Simulation summary

## gas-phase addition of BH3 to WO2Cl2 to form WH(O)(BH2O)Cl2
PW6B95-D3(BJ)//ωB97X-D3(BJ) results
remark: not checked against measurements
reaction enthalpy at 298 K: -100.4 kJ/mol